Computed values

formula & case & method & remark & adsorption energy (negative if bound) [eV] \\
\hline
SiMe3Cl adsorbed on dried amorphous SiO2, with strained, exposed Si and 1.4 free OH per nm² & coverage 0.69 per nm², intact & ωB97M-V//r2SCAN+rVV10 & the same calculation in r2SCAN+rVV10 missed its lab check; one small patch, and a learned potential made the glass; the surface is metastable, as it has a lower form & -0.74 \\